single gallium adatom on bare TiN(111) ending in Ti
functional: rev-vdW-DF2
remark: the program warned about an electronic state
minimum adatom–Ti distance in the ground-state adsorption geometry: 2.62 Å
adatom z coordinate at its ground-state site, with the clean surface's topmost atom at z = 0: 1.97 Å
Bader charge in the ground-state adsorption site: -0.65 e
absolute Hirshfeld spin moment of the adatom at its most stable site: 0.00 μB